DFT results

1. PtPdGe (#119), in the unit cell of PtNiGe: GGA-PBEsol density of states within about 0.2 eV of the Fermi level 0.237 states/eV per atom, mean Fermi velocity 11.21 10⁵ m/s, Drude plasma energy (mean over directions) 7.407 eV, Drude plasma energy (in the basal plane) 6.015 eV, Drude plasma energy (along c) 9.605 eV, resistivity times mean free path, ρλ (mean over directions) 10.51 10⁻¹⁶ Ω m²